Computed values

1. WPtZn [F-43m]: DFT (r2SCAN) mass density 14.30 g/cm³, formation energy ΔE_cp relative to the most competing phases 467 meV per atom, cohesive energy E_c 4.99 eV/atom, total DOS at the Fermi energy 0.04 per eV per atom
2. Nd2PdO4 [I4/mmm]: DFT (r2SCAN) (remark: 4f moments left out) magnetic moment per atom 0.00 μ_B/atom
3. tetragonal MgPt(101) slab [No. 123]: DFT (r2SCAN) specific surface energy 1.42 J m-2
4. tetragonal CsTi4Ru4Os6Al4As2 [No. 139]: DFT (r2SCAN) mass density 10.01 g/cm³, formation energy ΔE_cp relative to the most competing phases 65 meV per atom, cohesive energy E_c 6.00 eV/atom, total DOS at the Fermi energy 0.42 per eV per atom
5. 2H-NbS2, NSP calculation: r2SCAN+rVV10 formation enthalpy -1.21 eV/atom [experiment: NbS2 (phase not stated): formation enthalpy -356 kJ/mol (298.15 K)]
6. trigonal CaPbLaOF5(11-20) slab [No. 156]: DFT (r2SCAN) specific surface energy 0.49 J m-2
7. trigonal CaAs2O6 [No. 162]: r2SCAN+rVV10 mass density 4.64 g/cm³, formation energy ΔE_cp relative to the most competing phases -84 meV per atom, cohesive energy E_c 4.83 eV/atom
8. Lu5Y6CuO18 [Cm]: DFT (r2SCAN) formation enthalpy -3.53 eV/atom
9. monoclinic ordered Mg0.125Zn0.875O [No. 8]: DFT (r2SCAN) compression modulus 147 GPa
10. monoclinic Cs3Na2Ti8O18 [No. 8]: DFT (r2SCAN) maximum magnetic moment on an individual atom 0.22 Bohr magnetons, magnetization 0.03 T, absolute spin polarisation at the Fermi level 97 %, E(lowest non-FM order) − E(FM) 7 meV per magnetic atom
11. ZrSeS [Imma]: r2SCAN+rVV10 average volume per atom 24.7 Å^3/atom
12. tetragonal RaSr2Ge2Si2Se [No. 108]: r2SCAN+rVV10 magnetic moment per atom 0.00 μ_B/atom
13. hexagonal Fe2(TeO3)3 [No. 176]: DFT (r2SCAN) OER overpotential 0.75 V, free energy change from *OH to *O 1.51 eV, free energy of adsorption ΔG_ads of OH 1.98 eV, absolute difference between 1.6 eV and the free energy change of the OH-to-O step 0.09 eV
14. hexagonal ErCuO2 [No. 194]: DFT (r2SCAN) compression modulus 137 GPa
15. triclinic RbAgIn2Zr2F16 [No. 2]: hybrid DFT (HSE06) computed minimum direct band gap 5.05 eV, computed E_g^SOC 4.89 eV, mass density 5.09 g/cm³, formation energy ΔE_cp relative to the most competing phases 19 meV per atom
16. monoclinic LiAu2TaO4 [No. 15]: hybrid DFT (HSE06) magnetic moment per atom 0.00 μ_B/atom
17. LuHfN2 [R-3m]: RPA on RPBE's orbitals, for r2SCAN's lowest face surface formation energy calculated within the random-phase approximation (RPA) 1.65 J m-2
18. tetragonal RhCuGa2(111) slab [No. 93]: r2SCAN+rVV10 specific surface energy 1.66 J m-2
19. hexagonal Nb2AuC [No. 194]: DFT (r2SCAN) magnetic moment per atom 0.00 μ_B/atom
20. alpha-Sr3(PO4)2 [R-3m]: DFT (r2SCAN) mass density 4.52 g/cm³, formation energy ΔE_cp relative to the most competing phases -48 meV per atom, cohesive energy E_c 5.85 eV/atom [experiment: density 4.53 g/cm³ (trigonal)]
21. orthorhombic Na2VO3 [No. 36]: DFT (r2SCAN) (remark: the magnetic order is undecided) maximum magnetic moment on an individual atom 0.73 Bohr magnetons, magnetization 0.14 T, E(lowest non-FM order) − E(FM) 0.0 meV per magnetic atom
22. tetragonal MnTi3O6 [No. 141], neutral missing oxygen atom: DFT (r2SCAN) change in net magnetic moment per vacancy 1.37 Bohr magnetons
23. Cu2CdSiTe2S2 [C2]: hybrid DFT (HSE06) formation enthalpy -0.45 eV/atom
24. Na4MgNiTi2O8 [P4/mmm]: r2SCAN+U modulus of rigidity 76 GPa, elastic modulus 182 GPa
25. tetragonal BaSrTi2O6 [No. 123]: hybrid DFT (HSE06) formation enthalpy -3.25 eV/atom
26. rhombohedral MoB6O12 [No. 148]: r2SCAN+rVV10 magnetic moment per atom 0.00 μ_B/atom
27. monoclinic Hf4ON [No. 14]: DFT (r2SCAN) magnetic moment per atom 0.00 μ_B/atom
28. orthorhombic TaW2Mo(112) slab [No. 71]: DFT (r2SCAN) specific surface energy 3.28 J m-2
29. rhombohedral Li2CaSn2Te4 [No. 166]: DFT (r2SCAN) formation enthalpy -0.89 eV/atom
30. rhombohedral Ca3V2O8(11-20) slab [No. 166]: r2SCAN+rVV10 specific surface energy 0.91 J m-2
31. orthorhombic AlGeAsO6 [No. 31]: G0W0@r2SCAN computed fundamental band gap from G₀W₀ 4.18 eV
32. rhombohedral Ba3Ag4 [No. 148]: r2SCAN+rVV10 (remark: with most of the surface rearranged) equilibrium crystal shape (ECS) elongation 1.04, equilibrium morphology flatness 1, fraction of the Wulff shape covered by the predominant {hkl} family 31 %, Wulff-averaged surface energy 0.57 J m-2, formation energy at a particle size of 5 nm -0.039 eV/atom, Wulff shape sphericity Ψ 0.97